Simulation summary

crystal & case & functional & remark & I$_{IR}$ lost per cell (one line of equal height) [km/mol] \\
\hline
OH-terminated α-cristobalite SiO$_2$(101) with 4.9 single Si-OH groups per nm² & loss peak (mostly the O-H stretch of weakly hydrogen-bonded OH bonded to Si; the higher in wavenumber of 2 such) in the infrared difference spectrum (after less before, reacting groups only, field normal to the surface, 20 cm-1 line width) of the step O-H* + RuCpEt(CO)2 → O-Ru(C5H5)(CO)2* + C2H6, in-plane cell area of 1.6 nm² & r2SCAN+rVV10 & not checked against measurements; the product may have lower forms & 9.7 \\